Computed values

Ga dangling bond (backed by two As and one O) with added OH near the interface of Al2O3 on Ga-terminated GaAs(001), interface 2: GaAs(001)/Al$_{2}$O$_{3}$, lower GaAs face, cation termination, 0.5 Å into GaAs
functional: HISS
remark: one site in one model; the site was built around H, so may be tight; a lower structure may be missing; not checked against measurements
reaction energy for passivation exchanging atoms with gas-phase O$_{2}$ and H$_{2}$, Fermi level at mid-gap of GaAs, exothermic negative: -3.83 eV
H$_{2}$O-based passivation reaction energy with 1/2 H$_{2}$ by-product (negative if exothermic), Fermi energy at mid-gap of GaAs: -1.08 eV

Ge dangling bond (backed by three O) with added OH near the interface of GeO2 on Ge(001), at a depth of 3.6 Å in amorphous GeO$_{2}$ from interface 2
functional: DFT-r2SCAN
remark: one site in one model; a nearby site is lower; a lower state of another sort isn't counted; the site was built around H, so may be tight; a lower structure may be missing; not checked against measurements
energy of the passivation reaction with O$_{2}$ and H$_{2}$ molecules as atom reservoirs, Fermi level at the mid-gap of Ge, exothermic < 0: -3.88 eV
defect passivation energy with H$_{2}$O as the reactant and 1/2 H$_{2}$ as the byproduct (Fermi energy at the center of the germanium bandgap, negative if exothermic): -1.39 eV